Simulation summary

1. tetragonal MgScON (P4/mmm): r2SCAN meta-GGA (remark: without LO-TO splitting) highest zone-center phonon 558 cm-1
2. orthorhombic CuZnPdO₄ (Imma): r2SCAN meta-GGA rms displacement at 298 K (Pd, a) 0.059 Å, rms displacement at 298 K (Pd, b) 0.052 Å, rms displacement at 298 K (Pd, c) 0.059 Å, rms displacement at 298 K (O, a) 0.076 Å, rms displacement at 298 K (O, b) 0.071 Å, rms displacement at 298 K (O, c) 0.080 Å